First-principles data

[DFT-r2SCAN] glassy SnO₂-ZnO (31 mol% ZnO, balance SnO₂) (remark: a learned potential made the glass): static relative permittivity = 14.4
[DFT-r2SCAN] glassy Se₅₉Ge₂₇Te₁₄ (remark: a learned potential made the glass): static relative permittivity = 9.78
[DFT-r2SCAN] glassy B₂O₃-Al₂O₃-P₂O₅ (molar ratio 50:31:19) (remark: a learned potential made the glass): static relative permittivity = 4.21
[DFT-r2SCAN] glassy La₂O₃-HfO₂-ZrO₂ (molar ratio 72.4:19:8.6) (remark: a learned potential made the glass): static relative permittivity = 26.8